Calculated properties

A (11-20) slab of trigonal MgCdZnO3 (P3m1) (6.7 Å film) was studied in HSE06@PBE, where its electron affinity (EA) equals 4.13 eV.
A nanosheet of 4H-SnS2 (2 layers) was studied in PBE+D3, where its electron affinity (EA) equals 5.30 eV. Experiment gives SnS2 (P-3m1) an electron affinity of 4.16 eV (single crystal, 300 K, slight surface contamination, possible band bending, XPS and IPES).
Within DFT-PBE, a (11-20) slab of α-GeTe (4.2 Å film) is found to have an electron affinity (EA) of 3.78 eV. Measurements on GeTe (R3m) find an electron affinity of 4.2 eV (2e+20 carriers per cm³, from Al-Al2O3-GeTe junction, tunnelling).
Within LAK, a (010) slab of monoclinic InAl2AsBi2 (Cm) (8.9 Å film) is found to have an electron affinity (EA) of 3.57 eV.
A nanosheet of MgSnGe2O4 was studied in hybrid DFT (HSE06) (remark: doubtful), where its electron affinity (EA) equals 2.42 eV.
A nanosheet of WMo2S6 was studied in DFT (r2SCAN), where its electron affinity (EA) equals 4.23 eV.
A sheet of MoO3-II (P21/m) (3 layers) was studied in DFT-PBEsol, where its electron affinity (EA) equals 6.81 eV. In experiments on MoO3 (Pnma), the electron affinity is 6.4 eV.
A (11-20) slab of trigonal Mg3STe2 (P-3m1) (6.0 Å film) was studied in hybrid DFT (HSE06), where its electron affinity (EA) equals 4.20 eV.
The (110) surface of zinc-blende BP (F-43m) (6.4 Å film) was studied in rev-vdW-DF2, where its electron affinity (EA) equals 5.30 eV.
Within DFT-PBEsol, a nanosheet of Bi2Sb4Te9 is found to have an electron affinity (EA) of 4.37 eV.
Within r²SCAN+D3(BJ), a (11-20) slab of trigonal InGaP2 (P3m1) (4.0 Å film) is found to have an electron affinity (EA) of 3.72 eV.
Within r²SCAN+D4, a sheet of InGaSe2 (R3m) (3 layers) (remark: doubtful) is found to have an electron affinity (EA) of 4.81 eV.
Within RPBE, the (010) surface of SnGeO4 (Cmmm) (9.8 Å film) is found to have an electron affinity (EA) of 5.97 eV.
Within DFT (r2SCAN), a nanosheet of Ga2SSe (remark: doubtful) is found to have an electron affinity (EA) of 3.95 eV.
A sheet of Bi2Te3 (R-3m) (1 layer) was studied in PBE+D3(BJ), where its electron affinity (EA) equals 4.29 eV. Experiment gives Bi2Te3 (R-3m) an electron affinity of 5.2 eV.
A (11-20) slab of trigonal GaAlN2 (P3m1) (7.9 Å film) was studied in HSE06@PBE, where its electron affinity (EA) equals 3.15 eV.
Within r²SCAN+D3(BJ), a (010) slab of orthorhombic CaZrS3 (Pnma) (5.5 Å film) is found to have an electron affinity (EA) of 4.29 eV.
Within DFT (r2SCAN), a (010) slab of orthorhombic Y2O3 (Pccn) (18.2 Å film) is found to have an electron affinity (EA) of 1.53 eV. In the lab, Y2O3 (Ia-3) shows an electron affinity of 1.84 eV.
Within DFT-PBE, a (001) slab of triclinic HfNF (P-1) (15.9 Å film) is found to have an electron affinity (EA) of 3.42 eV.
Within DFT-PBEsol, a (11-20) slab of wurtzite AgBr (8.7 Å film) is found to have an electron affinity (EA) of 4.43 eV. As measured, AgBr (Fm-3m) has an electron affinity of 3.5 eV (p-type).
Within rev-vdW-DF2, a sheet of WMoSe4 (Pmmn) (1 layer) is found to have an electron affinity (EA) of 3.93 eV.
A nanosheet of monoclinic Sn2BiSb3Te8 (Cm) (1 layer) was studied in HSE06@PBE, where its electron affinity (EA) equals 4.08 eV.
Within MS2, the (010) surface of InGaAlP3 (Cm) (4.0 Å film) is found to have an electron affinity (EA) of 3.64 eV.
Within PBE+D3(BJ), a (110) slab of zincblende CdS (F-43m) (16.5 Å film) is found to have an electron affinity (EA) of 4.63 eV. In experiments on CdS (P63mc), the electron affinity is 4.5 eV (n-type).